We ran r2SCAN on Zr4Si2CN in P-3m1 (constrained to the Ti4Si2CN lattice) and found that its mean distance to the nearest neighbour is 2.262 Å and its mean distance from the Zr site to its 3 nearest neighbours is 2.149 Å.

When TiPt8 in I4/mmm (under uniaxial strain of +1% in the [001] direction, other dimensions fixed) is calculated with r2SCAN, the mean distance to the nearest neighbour is 2.730 Å, the shortest distance from Ti to its first shell of neighbours is 2.748 Å and the longest distance from Ti to its first shell of neighbours is 2.753 Å.

We ran r2SCAN+D3(BJ) on Ag2SnCl6 in R-3 (-3% equibiaxial strain in (0001), other strain components zero) and found that its mean distance to the nearest neighbour is 2.470 Å and its shortest distance from Cl to its first shell of neighbours is 2.442 Å.

We ran PBEsol on manganese(III) fluoride in C2/c (moments alternating up-down-up-down) and found that its mean distance to the nearest neighbour is 1.910 Å.

We ran PBEsol on Cu2NiSnO4 in P2/m (↑↑↓↓) and found that its mean distance to the nearest neighbour is 1.881 Å.

We ran rev-vdW-DF2 on MnPtSe3S in Pm (120-degree spiral spin configuration) and found that its mean distance to the nearest neighbour is 2.413 Å.

We ran r2SCAN on V2Ta2Mo3 in C2/m (constrained to the V2W2Mo3 lattice) and found that its mean distance to the nearest neighbour is 2.653 Å and its mean distance from the Ta site to its 8 nearest neighbours is 2.725 Å.

When Ir2CoPdSi2 in P3m1 (constrained to the Ir2CoNiSi2 lattice) is calculated with r2SCAN, the mean distance to the nearest neighbour is 2.385 Å and the mean distance from the Pd site to its first shell of neighbours is 2.667 Å.

We ran r2SCAN on Sr3GeS in Pm-3m (constrained to the Sr3SnS lattice) and found that its mean distance to the nearest neighbour is 3.054 Å and its mean distance from the Ge site to its 12 nearest neighbours is 3.989 Å.

When AgCu4NiAl2 in Pm (constrained to the AgCu4NiSn2 lattice) is calculated with r2SCAN, the mean distance to the nearest neighbour is 2.616 Å and the mean distance from the Al site to its 12 nearest neighbours is 2.747 Å.

We ran PBEsol on Co5Pd2 in C2/m (constrained to the Co5Ni2 lattice) and found that its mean distance to the nearest neighbour is 2.414 Å and its mean distance from the Pd site to its 12 nearest neighbours is 2.455 Å.

We ran PBEsol on CoPd3 in Pmmn (spins up-down-up-down) and found that its mean distance to the nearest neighbour is 2.656 Å.

We ran r2SCAN on Cs4BiAsO5 in Cm (constrained to the Cs4BiSbO5 lattice) and found that its mean distance to the nearest neighbour is 2.311 Å and its mean distance from the As site to its 3 nearest neighbours is 1.777 Å.

We ran PBEsol on CoPt3Ti3Al in C222 (constrained to the CoAg3Ti3Al lattice) and found that its mean distance to the nearest neighbour is 2.627 Å and its mean distance from the Pt site to its 12 nearest neighbours is 2.802 Å.

When Zn3Al4Ga in R-3m (shear strain of +2.4% between the [1-100] and [11-20] directions) is calculated with r2SCAN, the mean distance to the nearest neighbour is 2.739 Å, the shortest distance from Zn to its first shell of neighbours is 2.739 Å and the longest distance from Zn to its first shell of neighbours is 2.889 Å.

We ran r2SCAN on MgZn3S3Te in P3m1 (+6.75% shear strain between [0001] and [1-100]) and found that its mean distance to the nearest neighbour is 2.381 Å, its shortest distance from S to its first shell of neighbours is 2.320 Å and its longest distance from S to its first shell of neighbours is 2.457 Å.

When Au2InBS4 in I-4 (on the lattice of Ag2InBS4) is calculated with HSE06, the mean distance to the nearest neighbour is 2.167 Å and the mean distance from the Au site to its 4 nearest neighbours is 2.562 Å.

We ran r2SCAN on L12 Pt3Ag in Pm-3m (+1% uniaxial strain along [110], other dimensions held) and found that its mean distance to the nearest neighbour is 2.809 Å, its shortest distance from Ag to its first shell of neighbours is 2.809 Å and its longest distance from Ag to its first shell of neighbours is 2.837 Å.

When RaPtCl6 in R-3m (+1.5% biaxial strain in the (0001) plane, other dimensions held) is calculated with HSE06, the mean distance to the nearest neighbour is 2.442 Å, the shortest distance from Pt to its first shell of neighbours is 2.322 Å and the longest distance from Pt to its first shell of neighbours is 2.322 Å.

When Ba3Ga4Ge2 in C2/m (on the lattice of Ba3Ga4Si2) is calculated with r2SCAN, the mean distance to the nearest neighbour is 2.818 Å and the mean distance from the Ge site to its 3 nearest neighbours is 2.506 Å.

We ran r2SCAN on BaAg2SnSe3Te in P1 (-3% biaxial strain in the (001) plane, other dimensions held) and found that its mean distance to the nearest neighbour is 2.657 Å, its shortest distance from Te to its first shell of neighbours is 2.665 Å and its longest distance from Te to its first shell of neighbours is 3.078 Å.

We ran r2SCAN+D3(BJ) on In2Ga4Te3S3 in Cm (shear strain of +4.5% between the [010] and [001] directions) and found that its mean distance to the nearest neighbour is 2.482 Å, its shortest distance from Ga to its first shell of neighbours is 2.318 Å and its longest distance from Ga to its first shell of neighbours is 2.703 Å.

When epsilon carbide (Fe3C) (-2.25% equibiaxial strain in (0001), other strain components zero) is calculated with PBEsol, the mean distance to the nearest neighbour is 1.865 Å, the shortest distance from Fe to its first shell of neighbours is 1.865 Å and the longest distance from Fe to its first shell of neighbours is 1.865 Å.

We ran r2SCAN on SnSiO4 in Cc (+4.5% shear strain between [001] and [010]) and found that its mean distance to the nearest neighbour is 1.671 Å, its shortest distance from O to its first shell of neighbours is 1.602 Å and its longest distance from O to its first shell of neighbours is 1.643 Å.